Computed values

DFT-PBEsol gives CaTlSbBr2Cl4 [C2] a m_h* (harmonic average over directions) of 1.573 m_e, a Hill shear modulus of 5.28 GPa, an E_Hill of 14.26 GPa, a highest phonon frequency at q = 0 for the cell used in the calculation of 236.9 cm^-1, a ΔE_mix vs. P312 CaTlSbCl6 and P312 CaTlSbBr6 of -0.106 meV per atom and a Poisson's ratio (Hill) of 0.351. M06-SX gives TiPdNiIn [F-43m] a density of states within about 0.2 eV of the Fermi energy of 0.455 states/eV per atom and an average band velocity magnitude at E_F of 6.909 10⁵ m/s. DFT-PBEsol gives ScRhPt2 [P4/mmm] (+2% uniaxial strain along [100]) a density of states within about 0.2 eV of the Fermi energy of 0.826 states/eV per atom, an average band velocity magnitude at E_F of 4.244 10⁵ m/s, an energy difference ΔE with respect to the unstrained lattice of 4.147 meV per atom and a uniaxial stress (tension positive) of 4.473 GPa. DFT-PBEsol gives HfMoTiN3 [P-3m1] a volume per atom of 10.2 Å³/atom. GW (G₀W₀@HSE06) gives Tl2SCl4IBr [I4mm] (constrained to the Cs2SCl4IBr lattice) a calculated E_g of 3.34 eV. DFT-HSE06 gives Li2CdZnSb2 [R3m] (remark: doubtful: it includes the strain energy of another functional's geometry) a formation energy from the elements of -0.45 eV atom⁻¹. DFT-PBEsol gives Li3Lu2ScTe6 [P-31m] a calculated E_g of 0.59 eV. HSE06+D3(BJ) predicts that MgSb2F8 [C2/m] has a formation energy from the elements of -2.70 eV atom⁻¹. GW (G₀W₀@HSE06) gives Cs4Br3I [Cmmm] a calculated E_g of 6.45 eV. r2SCAN+D3(BJ) predicts that Mg2Hg2SSe3 [P3m1] has a volume per atom of 26.6 Å³/atom. DFT-PBEsol gives rock-salt tin(II) selenide [Fm-3m] a polycrystalline P-wave velocity of 3.902 km/s, a polycrystalline transverse sound velocity of 2.181 km/s and a θ_D^el of 242.9 K. In experiments on SnSe (Pnma), the transverse speed of sound is 1250 m/s (ultrasonic pulse echo). In experiments on SnSe (orthorhombic distorted rock salt, Pnma), the Debye temperature is 188 K (300 K). In experiments on SnSe (α, Pnma), the longitudinal speed of sound is 2717 m/s. DFT-PBEsol predicts that MgZn2S2Se [P3m1] has a compression modulus of 67 GPa.